Computed values

tetragonal dicobalt boride [I4/mcm, No. 140], (101)-oriented surface, film thickness 4.8 Å
functional: PBEsol
nearest-neighbor distance averaged over all atoms: 2.041 Å
vertical distance between the film's topmost and bottommost nuclei: 3.502 Å
separation of the closest pair of atoms: 2.015 Å

In3AlN4 [P3m1], (11-20) surface, 6.9 Å film
functional: PBEsol
nearest-neighbor distance averaged over all atoms: 2.001 Å
vertical distance between the film's topmost and bottommost nuclei: 5.488 Å
separation of the closest pair of atoms: 1.801 Å

β-LiAg [Pm-3m, No. 221], (110)-oriented surface, film thickness 11.1 Å
functional: r2SCAN
nearest-neighbor distance averaged over all atoms: 2.676 Å
vertical distance between the film's topmost and bottommost nuclei: 9.319 Å
separation of the closest pair of atoms: 2.603 Å

trigonal Sn2GeSeTe2 [P3m1, No. 156], (11-20)-oriented surface, film thickness 6.4 Å
functional: PBEsol
nearest-neighbor distance averaged over all atoms: 2.712 Å
vertical distance between the film's topmost and bottommost nuclei: 4.323 Å
separation of the closest pair of atoms: 2.560 Å